Calculated properties

a free-standing (111) film of 5 cation layers cut from polar orthorhombic (Pca21) HfO2, polar axis c, with 1 × (F⁻ added on the positive face and H⁺ added on the negative face) per 45 Å² cell
functional: one-shot HSE06 on r2SCAN+rVV10 orbitals and geometries
remark: this method missed its lab check; sensitive to the arrangement of H; the k-mesh can miss a band edge
ionisation energy (from the bulk band edge, polarization's positive face): 8.70 eV
ionisation energy (from the bulk band edge, polarization's negative face): 7.27 eV

a free-standing (101) film of 3 cation layers cut from tetragonal (P42/nmc) Hf0.5Zr0.5O2, indexed on a 3.6 × 3.6 × 5.2 Å cell, Hf and Zr in alternate planes, with 4 H2O taken up on each face per 45 Å² cell
functional: one-shot HSE06 on r2SCAN+rVV10 orbitals and geometries
remark: this method missed its lab check; it may have no barrier to the lower form; sensitive to the arrangement of H; only metastable; the k-mesh can miss a band edge
ionisation energy (from the bulk band edge, face with the higher vacuum level): 6.57 eV
ionisation energy (from the bulk band edge, face with the lower vacuum level): 6.54 eV

free-standing ZrO2(111) (cubic P-43m parent phase, thickness of 5 cation layers), HF adsorbed on both faces, 1 per 45 Å² on each
functional: r2SCAN+rVV10
remark: not checked against measurements; the film left that phase as it relaxed, and what it became depends on the search; sensitive to the arrangement of H; the k-mesh can miss a band edge
ionisation energy (mean of both faces): 7.62 eV
electron affinity (mean of both faces): 3.10 eV
calculated band gap (counting any surface states): 4.52 eV